{"formula": "CsHPO3F (cesium hydrogen monofluorophosphate)", "sg": "P-1", "xc": "r²SCAN+SOC", "valence spin splitting [meV]": 0.00, "valence spin splitting coefficient α [eV Å]": 0.00, "conduction spin splitting [meV]": 0.00, "conduction spin splitting coefficient α [eV Å]": 0.00}
{"formula": "Ca3MgO4", "sg": "P4/mmm", "xc": "r²SCAN+SOC", "valence spin splitting [meV]": 0.00, "valence spin splitting coefficient α [eV Å]": 0.00, "conduction spin splitting [meV]": 0.00, "conduction spin splitting coefficient α [eV Å]": 0.00}